Simulation summary

r2SCAN run on Ta5N6 [P63/mcm], Ir on Ta's site, the lowest of the inequivalent sites (remark: not checked against measurements; the ideal crystal is unstable in this method) finished: solution energy (against bulk Ir and bulk Ta) = 4.37 eV
r2SCAN+rVV10 on r2SCAN geometries run on an extra Nb atom in amorphous Si3N4, charge +2, Fermi level at mid-gap, mean over cells' lowest sites (remark: not checked against measurements; a learned potential made the glass; the guest binds to a flaw of the glass in some cells) finished: solution energy (against bulk Nb) = 1.58 eV, solution energy (against a free Nb atom) = -5.18 eV